First-principles data

crystal  case  method  remark  preferred charge state in the p-type limit (Fermi level at the Al<sub>0.25</sub>Ga<sub>0.75</sub>N VBM) [e]  stable charge state for the Fermi level at the Al<sub>0.25</sub>Ga<sub>0.75</sub>N conduction band minimum [e]
N vacancy in the near-interface region of Si<sub>3</sub>N<sub>4</sub> on polar-face Al<sub>0.25</sub>Ga<sub>0.75</sub>N  3.3 Å inside Al<sub>0.25</sub>Ga<sub>0.75</sub>N from its N-polar (000-1) interface with Si<sub>3</sub>N<sub>4</sub> (interface 2), bonded to 1 Al and 3 Ga  TASK  one site in one model; shallow levels aren't counted  3  -1
interstitial H near the Al<sub>2</sub>O<sub>3</sub>/Al<sub>0.25</sub>Ga<sub>0.75</sub>N(0001) interface  5.0 Å into the Al0.25Ga0.75N from interface 2, the N face, (000-1), of Al0.25Ga0.75N against Al2O3, bonded to 1 Ga + 1 N at charge +1, bonded to 1 Al + 2 Ga at charge -1  HSE06  one site in one model; shallow levels aren't counted  1  -1
near-interface Ga dangling bond backed by three N, SiO<sub>2</sub> on the polar faces of Al<sub>0.25</sub>Ga<sub>0.75</sub>N  0.6 Å into Al<sub>0.25</sub>Ga<sub>0.75</sub>N from its metal-face (0001) plane, which forms interface 1 with SiO<sub>2</sub>  HISS  one site in one model; shallow levels aren't counted  1  -1